First-principles data

Fe5Ga7 (#107) / PBEsol / E_f -0.08 eV per atom